Simulation summary

Q: What does r2SCAN+rVV10//rev-vdW-DF2 give for the dissociation of adsorbed N2H4 into NH2NH* and H* on Ru(0001) bearing 1.3 2,3-dimethyl-1,3-butadiene per nm² (1.59 nm² cell, dmbd: 2,3-dimethylbutadiene) (remark: not checked against measurements)?
A: The reaction energy (each species adsorbed separately) is -0.77 eV.

Q: What does rev-vdW-DF2 give for the elementary step Al(Me-amd)(CH3)2* → Al(CH3)2* + Me-amd* on the Co(0001) surface (Me-amd: N,N'-dimethylacetamidinate) (remark: this method puts whole depositions too far uphill)?
A: The reaction energy (each species adsorbed separately) is 0.31 eV.

Task: estimate the r2SCAN+rVV10 result for the reaction Hf-O + HBr → Hf-Br + H-O of one molecule with one Hf-O bond in amorphous Hf2Si2O5N2 (mean over 3 typical bonds) (remark: this method missed its lab check on reaction energies; a learned potential made the glass; the search is unsure in glasses with a metal; many such bonds gave no path; at some sites the attacked bond doesn't fully break).
Answer: reaction energy (from the free gas and the empty glass, negative if favourable) 1.56 eV

Task: estimate the optB88-vdW//rev-vdW-DF2 result for the reaction ZrCp2Cl2* → ZrCpCl2* + (Cp)* on Al-terminated D023-ZrAl3(110) (remark: this method puts whole depositions too far uphill).
Answer: reaction energy (each species adsorbed separately) -0.48 eV

Q: What does rev-vdW-DF2 give for the decomposition step of surface-bound cyclic CCH(O)CH2CH2CCHCHCH2 to cyclic CCH(O)CH2CH2CCHCHCH plus adsorbed H on Rh(100) (remark: not checked against measurements)?
A: The reaction energy (each species adsorbed separately) is -0.31 eV.

Q: What does RPBE//rev-vdW-DF2 give for the reaction Hf(NH3)I2* → Hf(NH2)(HI)I* on Hf/N-terminated HfN(100) (remark: this method puts whole depositions too far uphill)?
A: The reaction energy (each species adsorbed separately) is 1.37 eV.

Task: estimate the ωB97M-V//r2SCAN+rVV10 result for the reaction Si-H* + SiH2(NEt2)2 → Si-SiH2(NEt2)* + HNEt2 (ligand exchange on a hydrogen-ended surface) on H:Si0.5Ge0.5(100)-2×1 (two H per dimer, one on each atom) (surface cell area 1.22 nm²) (remark: not checked against measurements; one random arrangement of the alloy; the by-product is still bonded).
Answer: reaction energy (from the separated reactants to the adsorbed products, before desorption) 0.00 eV and desorption energy of the gaseous product 0.09 eV

Q: What does rev-vdW-DF2//r2SCAN+rVV10 give for the reaction Si2H5* → SiH(SiH3)* + H* (decomposition of an adsorbed fragment; the group's H moves to a surface Si atom that is two bonds from its site, and its Si atom bonds to a surface Si atom that is two bonds from its site) at the two atoms of one dimer (Si-Si2H5 and Si-H) on Si(001)-(2×1), bare except at the reaction site (surface cell area 2.36 nm²) (remark: not checked against measurements; a bare dimer is flat rather than buckled in some state; other bonds change too; the reference surface relaxed to a lower form)?
A: The reaction energy is -0.29 eV.

Q: What does rev-vdW-DF2 give for SiH3OC(CH3)(CHC(CH3)(O))(ads) → SiH2OC(CH3)(CHC(CH3)(O))(ads) + H(ads) on Ir(100) (remark: not checked against measurements; a lower, chelated state may have been missed)?
A: The reaction energy (each species adsorbed separately) is -2.05 eV.

Q: What does optB88-vdW//rev-vdW-DF2 give for the reaction Hf(N(CH3)2)4* → Hf(N(CH3)2)3* + N(CH3)2* on Si-terminated HfSi(210) (axes b < c < a) (remark: this method puts whole depositions too far uphill)?
A: The reaction energy (each species adsorbed separately) is -0.47 eV.

Q: What does r2SCAN+rVV10//rev-vdW-DF2 give for the MoOBr* → MoBr* + O* elementary reaction on Si-terminated Mo3Si ((110) facet) with an O precoverage of 8.9 per nm² (1.35 nm² surface supercell) (remark: this method puts whole depositions too far uphill; the surface itself rearranges; the layer rearranges into a lower form than its reference; the layer has a lower arrangement that the search missed)?
A: The reaction energy (each species adsorbed separately) is 0.08 eV.

Q: What does r2SCAN+rVV10//rev-vdW-DF2 give for the reaction SiH3SiH* → SiH3* + SiH* on Co/Si-terminated CoSi2(110) (remark: not checked against measurements)?
A: The reaction energy (each species adsorbed separately) is -0.38 eV.